DFT results

DFT (PBEsol) predicts that Eu3SnZnTe5 in R3m (+3% biaxial strain in the (0001) plane) has a maximum site-projected spin moment of 6.862 Bohr magnetons, a strain energy of 8.795 meV atom⁻¹ and an avg. in-plane stress (+ = tension) of 1.488 GPa. PET-OMat-S (machine-learned potential) predicts that Pt2NiSi in Fmmm has a mean atomic volume of 13.6 Å³ per atom. MACE-MPA-0 (machine-learned potential) gives trigonal Mn6SSe4Te in #156 a mean atomic volume of 27.1 Å³ per atom. DFT (PBEsol) gives tetragonal GeORb in #139 (at 2 GPa) a mean atomic volume of 23.6 Å³ per atom. DFT (r2SCAN) gives orthorhombic ordered AlAs0.75Sb0.25 in #24 a mean atomic volume of 24.4 Å³ per atom. r2SCAN+D3(BJ) predicts that C12H10Cl2HgN2O4 in P-1 has a theoretical direct gap Eg,dir of 2.492 eV. DFT (PBEsol) gives trigonal Mg5PbSe4Te2 in #156 a mean atomic volume of 30.3 Å³ per atom. hybrid DFT (HSE06) gives Cr4PdAlS8 in F-43m (spins parallel) a maximum site-projected spin moment of 3.011 Bohr magnetons. DFT (PBEsol) predicts that cubic MgHf3N (magnesium hafnium nitride) in #221 (remark: without LO-TO splitting) has an ω_max(Γ) of 549 cm⁻¹. DFT (PBEsol) gives Fe2Co2Si in R-3m a magnetic moment per atom of 1.37 μB per atom. LAK gives CdInGaGeN4 in I-4 (-1% uniaxial strain along [100]) a reciprocal of the direction-averaged inverse hole effective mass of 0.360 m_0. DFT (PBEsol) predicts that tetragonal BaHLuTe2 in #123 has a Debye temperature ΘD from the average sound velocity of 218.8 K. DFT (LDA) predicts that monoclinic intermetallic Fe3CoNi8 in #12 has a magnetic moment per atom of 1.20 μB per atom. DFT (r2SCAN) gives orthorhombic intermetallic Ti7CoCu8 in #25 a longest Co bond length in the first coordination shell of 3.098 Å. PET-OMAD-S (machine-learned potential) gives tetragonal intermetallic MgTiRh4Zn2 in #123 an incompressibility of 174 GPa. evGW0@PBEsol predicts that Sn3Br2I4 in P-3m1 (at 6 GPa) has a theoretical band gap Eg of 1.83 eV. rVV10 gives monoclinic C2H6Hg2O6S2 in #15 (at 4.5 GPa) a lowest zone-center optical phonon frequency (negative if imaginary) of 25.61 cm⁻¹. DFT (PBEsol) predicts that monoclinic ordered Zr0.5Ti0.5SnS4 in #12 has a ΔHf of -0.89 eV/atom. DFT (PBEsol) predicts that monoclinic Ag2GeS3 in #9 (ε_biax = +1.5% in the (001) plane) has a unit-cell parameter a of 6.802 Å, a unit cell dimension b of 12.28 Å, a lattice parameter c of 6.580 Å, a D_calc of 4.866 g cm⁻³, an average nearest-neighbor distance of 2.321 Å and a shortest Ag nearest-neighbour distance of 2.484 Å. Measurements on unstrained Ag2GeS3 (orthorhombic, Cmc21) find a density of 4.82 g/cm³ (experimental). DFT (PBEsol) predicts that Sr4RhAg3 in R-3m (remark: without LO-TO splitting) has an ω_max(Γ) of 134 cm⁻¹. DFT (r2SCAN) gives rhombohedral MnNa2O6Te in #146 (spins antiparallel between neighbouring (10-11) planes) a mean atomic volume of 11.9 Å³ per atom. DFT (PBEsol) gives cubic ZrAu3S4 (zirconium gold sulfide) in #215 a ΔHf of -0.42 eV/atom. DFT (PBEsol) predicts that IrGa4Al in I4/mcm (-3.6% biaxial strain in the (001) plane, other dimensions held) has a mean density of states in a window of roughly ±0.4 eV centred on EF of 0.359 states/eV per atom, a strain energy of 32.95 meV atom⁻¹ and an avg. in-plane stress (+ = tension) of -9.940 GPa. EAM (force field) gives FeCo3Pt in P21/m a mean atomic volume of 11.7 Å³ per atom. r2SCAN+D3(BJ) predicts that monoclinic S2Se4TaTi2 in #8 (ε_biax = -1% in the (001) plane) has a longest Ta bond length in the first coordination shell of 2.584 Å and a relative change in the (001) interplanar spacing of 0.490 %. DFT (PBEsol) gives monoclinic ordered RbPt2Se0.5S2.5 in #8 (remark: doubtful: two programs disagree under PBEsol) a reciprocal of the direction-averaged inverse hole effective mass of 2.040 m_0. r2SCAN+rVV10 gives Ni5SnAs2 in Immm a ΔHf of -0.24 eV/atom. BLYP gives AgAl2S4 in P-42m (+1% biaxial strain in the (001) plane) a mean density of states in a window of roughly ±0.2 eV centred on EF of 0.747 states/eV per atom, a strain energy of 1.077 meV atom⁻¹ and an avg. in-plane stress (+ = tension) of 0.730 GPa. DFT (r2SCAN) gives tetragonal intermetallic Sc5Ru4Ga in #123 (remark: doubtful) a mean density of states in a window of roughly ±0.2 eV centred on EF of 0.592 states/eV per atom. MS2 gives tetragonal Cu2BiScSe4 (copper bismuth scandium selenide) in #121 a theoretical band gap Eg of 0.84 eV. optB88-vdW predicts that CuTiF6 in I4/m has a theoretical band gap Eg of 0.00 eV. DFT (PBEsol) gives La4InTe2S in I4/mmm a ΔHf of -1.41 eV/atom.